Crystal  Symmetry  Case  Functional  Remark  Result
Zr3Ru3V2Si  P-6  -  PW91  -  DOS within ~0.4 eV of EF 0.948 states/eV per atom
Pt6Ta2Si  P-6  -  PBE  -  DOS within ~0.4 eV of EF 0.560 states/eV per atom
Zr3Ag3In2  Pmm2  Zn at the In position (site 2 of 2), 1-in-8 replacement  PBEsol  -  DOS within ~0.4 eV of EF 0.818 states/eV per atom
ZrTa4C5  C2/m  -  r2SCAN+SOC  -  DOS within ~0.4 eV of EF 0.277 states/eV per atom
Zr4C3N  R-3m  Hf at the Zr position (next to 6 C), Hf doping level: 25%  RPBE  -  DOS within ~0.4 eV of EF 0.170 states/eV per atom
rock-salt lanthanum monotelluride  -  -  PBEsol  -  DOS within ~0.4 eV of EF 0.716 states/eV per atom
TaNb2CN2  P3m1  Bi substituting for Nb (next to 6 N), 12.5% Bi  PBE  -  DOS within ~0.4 eV of EF 0.419 states/eV per atom
W2MoVS8  Pmm2  Bi substituting for W (site 2 of 2), 1 in 4  PBE+D3(BJ)  doubtful: the average over energy may be far from the value at the Fermi level itself, and can even change the other way  DOS within ~0.4 eV of EF 0.269 states/eV per atom
Fe5Co  Cmmm  -  r2SCAN  -  DOS within ~0.4 eV of EF 0.561 states/eV per atom; spin polarization near the Fermi level -51.23 %; maximum atom-resolved spin moment 2.804 μB
Mn2Pt3Ni3  P4mm  neutral Ni-on-Mn antisite defect (next to 8 Ni and 4 Pt), 32-atom simulation cell  PBEsol  -  DOS within ~0.4 eV of EF 1.032 states/eV per atom; spin polarization near the Fermi level -3.54 %; total spin magnetic moment of the cell 34.8 μB; maximum atom-resolved spin moment 3.435 μB
WSiGe  Cmmm  Sn at the Ge position, Sn doping level: 8.33%  r2SCAN  -  DOS within ~0.4 eV of EF 0.160 states/eV per atom
Ti2CoNiSi8  Cmmm  neutral native Ni interstitial, 24-atom simulation cell  PBEsol  -  DOS within ~0.4 eV of EF 0.367 states/eV per atom
PtPd5Si3  Amm2  neutral Pd-on-Si antisite defect (next to 8 Pd and 1 Pt), 36-atom simulation cell  PBEsol  -  DOS within ~0.4 eV of EF 0.345 states/eV per atom
Cu15Al4  P4/mmm  -  PBE  -  DOS within ~0.4 eV of EF 0.319 states/eV per atom
W2CrN3  P1  -  PBEsol  -  DOS within ~0.4 eV of EF 0.518 states/eV per atom; spin polarization near the Fermi level 28.44 %; maximum atom-resolved spin moment 1.951 μB
W2HfMoS4Se4  Pm  -  r2SCAN+rVV10  doubtful  DOS within ~0.4 eV of EF 0.300 states/eV per atom